DFT results

Task: estimate the HISS result for SnSbAsO6 [P312].
Answer: calculated minimum vertical band gap 3.814 eV, directional harmonic mean hole mass ⟨1/m_h*⟩⁻¹ 0.560 m₀, shear modulus (VRH average) 52.68 GPa, E_Hill 138.8 GPa, elastic modulus C11 284.3 GPa and elastic modulus C12 139.4 GPa

Q: What does SOGGA11 give for ordered InSn0.5Ge0.5Bi [Pm]?
A: The average volume per atom is 27.1 Å³ per atom.